{"formula": "potassium lanthanum ruthenium oxide KLaRu2O6", "sg": "P4/mmm", "xc": "MS2", "density of states within about 0.2 eV of the Fermi level [states/eV per atom]": 0.504, "spin polarisation near the Fermi level [%]": 5.93, "largest spin moment on one atom [μB]": 1.142}
{"formula": "Ni3Sn2Bi2 intermetallic", "sg": "Cm", "case": "(010) biaxial strain, ε∥ = -3%, ε⊥ = 0", "xc": "PBEsol", "remark": "doubtful: the k-mesh, or the interpolation on it, may be too coarse", "density of states within about 0.2 eV of the Fermi level [states/eV per atom]": 0.397}
{"formula": "InAlNSb", "sg": "R3m", "case": "uniaxial [1-100] strain of -1.5%", "xc": "PBEsol", "density of states within about 0.2 eV of the Fermi level [states/eV per atom]": 0.246}
{"formula": "zinc tin arsenide", "sg": "R3m", "xc": "PBE+D3(BJ)", "remark": "doubtful", "density of states within about 0.2 eV of the Fermi level [states/eV per atom]": 0.063}
{"formula": "NbHfO4", "sg": "Cmmm", "case": "on the lattice of NbTiO4", "xc": "r2SCAN", "density of states within about 0.2 eV of the Fermi level [states/eV per atom]": 0.344}
{"formula": "hafnium tantalum niobium carbide Hf2TaNbC4", "sg": "C2/m", "case": "under biaxial strain of -0.5% in the (001) plane", "xc": "PBE", "density of states within about 0.2 eV of the Fermi level [states/eV per atom]": 0.297, "energy relative to the unstrained cell [meV/atom]": 1.190, "mean in-plane stress, positive in tension [GPa]": -3.224}
{"formula": "titanium niobium nitride Ti4NbN5", "sg": "C2/m", "case": "under biaxial strain of +2% in the (010) plane", "xc": "LAK", "density of states within about 0.2 eV of the Fermi level [states/eV per atom]": 0.430}
{"formula": "YScPb intermetallic", "sg": "I4/mmm", "case": "under biaxial strain of -2.25% in the (001) plane", "xc": "PBE", "density of states within about 0.2 eV of the Fermi level [states/eV per atom]": 1.380, "energy relative to the unstrained cell [meV/atom]": 11.51, "mean in-plane stress, positive in tension [GPa]": -3.019}
{"formula": "trigonal barium disilicide", "sg": "P-3m1", "case": "(0001) biaxial strain, ε∥ = -4.5%, ε⊥ = 0", "xc": "PBEsol", "density of states within about 0.2 eV of the Fermi level [states/eV per atom]": 0.319, "mean Fermi velocity [10⁵ m/s]": 5.739}
{"formula": "ordered Sn0.5Ge0.5", "sg": "Pmma", "xc": "PBE+D3", "remark": "doubtful", "density of states within about 0.2 eV of the Fermi level [states/eV per atom]": 0.105}
{"formula": "Ni2Cu3 intermetallic", "sg": "R-3m", "case": "uniaxial [0001] strain of +3%", "xc": "AM05", "density of states within about 0.2 eV of the Fermi level [states/eV per atom]": 0.694}
{"formula": "InSb", "sg": "C2/m", "xc": "TPSS", "density of states within about 0.2 eV of the Fermi level [states/eV per atom]": 0.527, "mean Fermi velocity [10⁵ m/s]": 11.16}
{"formula": "titanium hafnium carbide Ti2HfC3", "sg": "I4/mmm", "xc": "PBEsol", "density of states within about 0.2 eV of the Fermi level [states/eV per atom]": 0.142, "shear modulus (Hill average) [GPa]": 184.2, "Young's modulus (Hill average) [GPa]": 445.8, "elastic constant C11 [GPa]": 498.6, "elastic constant C12 [GPa]": 155.8, "elastic constant C13 [GPa]": 112.4}
{"formula": "B2 PtAl", "sg": "Pm-3m", "xc": "TPSS", "density of states within about 0.2 eV of the Fermi level [states/eV per atom]": 0.334, "mean Fermi velocity [10⁵ m/s]": 9.474, "energy relative to the P213 structure [meV/atom]": 100.6}
{"formula": "PtCuSn2 intermetallic", "sg": "P-3m1", "case": "under biaxial strain of +0.8% in the (0001) plane", "xc": "PBEsol", "density of states within about 0.2 eV of the Fermi level [states/eV per atom]": 0.383, "mean Fermi velocity [10⁵ m/s]": 8.841, "mean in-plane stress, positive in tension [GPa]": 1.400}
{"formula": "MgGeSi2N4", "sg": "I-4", "xc": "revTPSS", "remark": "doubtful", "density of states within about 0.2 eV of the Fermi level [states/eV per atom]": 0.054}
{"formula": "W2Si3C5", "sg": "I-4m2", "case": "(001) biaxial strain, ε∥ = -3%, ε⊥ = 0", "xc": "PBEsol", "remark": "doubtful: the average over energy may be far from the value at the Fermi level itself, and can even change the other way", "density of states within about 0.2 eV of the Fermi level [states/eV per atom]": 0.346}
{"formula": "ordered W0.5Mo0.5N", "sg": "Pmm2", "case": "uniaxial [100] strain of +1.5%", "xc": "WC", "density of states within about 0.2 eV of the Fermi level [states/eV per atom]": 0.532, "mean Fermi velocity [10⁵ m/s]": 5.320}
{"formula": "Ni2MgSn", "sg": "Fm-3m", "xc": "r2SCAN", "density of states within about 0.2 eV of the Fermi level [states/eV per atom]": 0.502, "mean Fermi velocity [10⁵ m/s]": 6.516}
{"formula": "hafnium vanadium sulfide HfVS4", "sg": "I-4m2", "case": "under an applied pressure of 5 GPa", "xc": "PBEsol", "density of states within about 0.2 eV of the Fermi level [states/eV per atom]": 0.480, "spin polarisation near the Fermi level [%]": 19.84, "largest spin moment on one atom [μB]": 0.424}
{"formula": "ordered Hf0.6Zr0.4N", "sg": "I4/mmm", "case": "shear strain of +6.75% between the [100] and [001] directions", "xc": "PBEsol", "density of states within about 0.2 eV of the Fermi level [states/eV per atom]": 0.298, "energy relative to the unstrained cell [meV/atom]": 20.83, "shear stress [GPa]": 8.781}
{"formula": "Lu3ZrSe4", "sg": "Pm-3m", "xc": "r2SCAN", "remark": "doubtful", "density of states within about 0.2 eV of the Fermi level [states/eV per atom]": 0.632}
{"formula": "VNbCSi", "sg": "R3m", "case": "with the lattice vectors of TaNbCSi", "xc": "PBEsol", "density of states within about 0.2 eV of the Fermi level [states/eV per atom]": 0.887, "mean Fermi velocity [10⁵ m/s]": 3.473}
{"formula": "ordered In0.75Ga0.25S", "sg": "Cmmm", "case": "with the lattice vectors of In3GaSe4", "xc": "PBE", "density of states within about 0.2 eV of the Fermi level [states/eV per atom]": 0.306}
{"formula": "Ta3Zr2NbN3", "sg": "Cm", "case": "+1% biaxial strain in the (001) plane", "xc": "PBEsol", "density of states within about 0.2 eV of the Fermi level [states/eV per atom]": 0.332, "energy relative to the unstrained cell [meV/atom]": 3.794, "mean in-plane stress, positive in tension [GPa]": 4.375}
{"formula": "CoPt2NiAl4", "sg": "I4mm", "case": "-1% biaxial strain in the (001) plane", "xc": "PBEsol", "density of states within about 0.2 eV of the Fermi level [states/eV per atom]": 0.471, "spin polarisation near the Fermi level [%]": 7.11, "largest spin moment on one atom [μB]": 0.223, "energy relative to the unstrained cell [meV/atom]": 1.293, "mean in-plane stress, positive in tension [GPa]": -1.103}
{"formula": "CoFe intermetallic", "sg": "Pm-3m", "xc": "PBEsol", "density of states within about 0.2 eV of the Fermi level [states/eV per atom]": 0.753, "spin polarisation near the Fermi level [%]": -64.69, "largest spin moment on one atom [μB]": 2.682, "energy relative to the I41/amd structure [meV/atom]": -94.18, "measured": "ordered moment 2.9 μB (for Fe)"}
{"formula": "Au5Bi intermetallic", "sg": "R32", "case": "uniaxial [1-100] strain of -0.8%", "xc": "PBE", "density of states within about 0.2 eV of the Fermi level [states/eV per atom]": 0.255, "energy relative to the unstrained cell [meV/atom]": -0.014, "uniaxial stress, positive in tension [GPa]": 0.011}
{"formula": "TaNbC2", "sg": "R-3m", "case": "-2.25% uniaxial strain along [1-100]", "xc": "PBE", "density of states within about 0.2 eV of the Fermi level [states/eV per atom]": 0.340, "mean Fermi velocity [10⁵ m/s]": 7.366, "energy relative to the unstrained cell [meV/atom]": 8.814, "uniaxial stress, positive in tension [GPa]": -11.18}
{"formula": "awaruite (FeNi3)", "case": "under biaxial strain of -1% in the (001) plane", "xc": "PBEsol", "density of states within about 0.2 eV of the Fermi level [states/eV per atom]": 0.755, "spin polarisation near the Fermi level [%]": -59.00, "largest spin moment on one atom [μB]": 2.818, "energy relative to the unstrained cell [meV/atom]": 2.062, "mean in-plane stress, positive in tension [GPa]": -3.146, "measured": "unstrained FeNi3 (Cu3Au type (L1_2), Pm-3m): ordered moment 2.97 μB (for Fe, 298 K, neutron diffraction and magnetization)"}
{"formula": "Si5C", "sg": "P3m1", "case": "with the lattice vectors of Ge5C", "xc": "PBEsol", "density of states within about 0.2 eV of the Fermi level [states/eV per atom]": 0.071}
{"formula": "TaRuIrCo intermetallic", "sg": "Pmmm", "case": "uniaxial [010] strain of +1.2%", "xc": "PBE", "density of states within about 0.2 eV of the Fermi level [states/eV per atom]": 0.868, "mean Fermi velocity [10⁵ m/s]": 3.801, "energy relative to the unstrained cell [meV/atom]": 1.804, "uniaxial stress, positive in tension [GPa]": 3.346}